First-principles data

* rock salt LaN: r²SCAN shear modulus 72 GPa, Young's modulus E 183 GPa
* Ag2 O2 Pd1 in Immm: HSEsol net magnetic moment μ 0.0 Bohr magnetons per atom
* ErIrIn in P-62m, (10-11) surface: r²SCAN specific surface energy 1.3 J m-2
* Cr1 N2 Zr1 in Pnma: r²SCAN largest site-resolved magnetic moment 2.20 μB, magnetization 0.00 T, Fermi-level spin polarization magnitude 0.00 %, energy by which FM order is favored over the best competing order -249 meV per magnetic atom
* N1 Ni2 Zr6 in C2/m: r²SCAN atomic volume 18 Å^3/atom
* Ca3Pd6Bi5 in Immm, (011) surface: r²SCAN specific surface energy 0.6 J m-2
* Ni3 Sc2 Si4 in Cmce: r²SCAN shear modulus 78 GPa, Young's modulus E 202 GPa
* Mg4Rh7P6 in Im-3m: r²SCAN bulk modulus B 167 GPa
* In3 Rh4 Y1 in R-3m: r²SCAN ρ_calc 10.18 g/cc, energy above the convex hull of competing phases 12 meV/atom, atomisation energy per atom 4.79 eV atom⁻¹, density of states at the Fermi energy 0.43 per eV per atom
* Ga2 Mo1 Ti3 in P-3m1: r²SCAN atomic volume 16 Å^3/atom
* Mn3CoSi4 in R3, (11-20) surface: r²SCAN specific surface energy 1.8 J m-2
* layered alpha-LiAlO2: r²SCAN net magnetic moment μ 0.0 Bohr magnetons per atom
* Hf1 P1 S1 in C2/m: HSE06 net magnetic moment μ 0.0 Bohr magnetons per atom
* Al1 C1 Ta3 (130) surface in Cmcm: r²SCAN specific surface energy 2.3 J m-2
* Ca1 Co1 In5 in P4/mmm: GGA-PBEsol bulk modulus B 63 GPa
* NaCl-type BaO (100) surface: r²SCAN+rVV10 specific surface energy 0.5 J m-2
* CaCu3Ti4O12 in Im-3: r²SCAN largest site-resolved magnetic moment 0.64 μB, magnetization 0.00 T, energy by which FM order is favored over the best competing order -6 meV per magnetic atom [experimental value: ordered moment 1 μB (perovskite-like, powder, for Cu, neutron diffraction)]
* Ge1 S4 Se4 V4 in F-43m: r²SCAN calculated band gap E_g 0.3 eV
* Cu1 In1 Mg2 S4 in I-42m: HSE06 calculated band gap E_g 2.4 eV
* BaAg2Al3 in P6/mmm: r²SCAN atomic volume 22 Å^3/atom
* Cs1 Mn1 Se3 Y1 (010) surface in Cmcm: r²SCAN ionization potential (IP) 2.9 eV
* Cu1 In1 Zr1 in F-43m: r²SCAN ρ_calc 7.51 g/cc, energy above the convex hull of competing phases 6 meV/atom, atomisation energy per atom 4.33 eV atom⁻¹, density of states at the Fermi energy 0.04 per eV per atom
* As2 Be1 Ge1 in I-42d: r²SCAN+rVV10 bulk modulus B 79 GPa
* C15 HfW2 in Fd-3m: r²SCAN shear modulus 102 GPa, Young's modulus E 267 GPa